Computed values

1T-hafnium disulfide (+1.5% biaxial strain in the (0001) plane) was studied in GW (G0W0 from PBE), where its calculated E_g (direct) equals 2.928 eV.

SnSiO4 (Cmmm) (+4.5% shear strain between [010] and [100]) was studied in PBE0@PBE, where its calculated E_g (direct) equals 4.774 eV.

Within r2SCAN0, zinc silicon nitride (P3m1) is found to have a calculated E_g (direct) of 2.834 eV.

Within PBE0@PBE, Sn3Pb5Se7Te (Pm) is found to have a calculated E_g (direct) of 0.693 eV.

LiCu7O4 (C2/m) was studied in r²SCAN, where its calculated E_g (direct) equals 1.129 eV.

Within LDA, WSTe (P-3m1) (-1.5% biaxial strain in the (0001) plane) is found to have a calculated E_g (direct) of 1.475 eV.

Within HSE06, Sc2BiO4Br (P4/mmm) is found to have a calculated E_g (direct) of 3.590 eV.

Ga3Al2NP4 (R3m) was studied in r²SCAN (remark: doubtful: the gap is so narrow that the bands may be crossed or inverted), where its calculated E_g (direct) equals 0.019 eV.

NaLaTi2O6 (P4/mmm) (+1.2% uniaxial strain along [010]) was studied in rVV10+U, where its calculated E_g (direct) equals 2.774 eV.

Within GGA-PBE, scandium aluminate (R3m) is found to have a calculated E_g (direct) of 3.183 eV.

Within PBE0, cubic strontium fluoride (Fm-3m) (-2.25% biaxial strain in the (001) plane) is found to have a calculated E_g (direct) of 9.979 eV.

Within HSE06, ordered PbHf0.5Ti0.5O3 (I4/m) (-0.8% biaxial strain in the (001) plane) is found to have a calculated E_g (direct) of 3.577 eV.